GaAlZn$_{4}$Ag$_{2}$Se$_{8}$ [Amm2] was studied in DFT-r2SCAN, where its volume equals 23.7 Å³ per atom. HfTa2WSi2 [Fmm2] was studied in SCAN+rVV10, where its volume equals 15.8 Å³ per atom. Within DFT-r2SCAN, Sn$_{2}$Cu$_{2}$PtNiSc$_{2}$ [P$\bar{4}$m2] is found to have a volume of 16.3 Å³ per atom. CrWMoNbN$_{2}$ [P4mm] was studied in DFT-r2SCAN, where its volume equals 12.0 Å³ per atom. AuCu2Ag [P4/mmm] was studied in MACE-MPA-0 (machine-learned potential), where its volume equals 15.0 Å³ per atom. Within DFT-r2SCAN, BaPtZnIn [R3m] is found to have a volume of 26.7 Å³ per atom. Ni$_{6}$Pt$_{2}$Fe [C2/m] was studied in SevenNet-0 (machine-learned potential), where its volume equals 12.2 Å³ per atom. Sc2SnO2 [I4/mmm] was studied in DFT (LDA), where its volume equals 16.1 Å³ per atom.